Simulation summary

| compound | space group | theory | maximum clamped Pockels coefficient r^S [pm/V] | largest product of refractive index cubed and clamped Pockels coefficient [pm/V] | clamped n³r/ε in the optimal direction (ε parallel to the applied field) [pm/V] |
|---|---|---|---|---|---|
| Ba(IO₃)₂ | Cm, monoclinic | at 0 K, r²SCAN+rVV10 | 9.89 | 61.4 | 7.71 |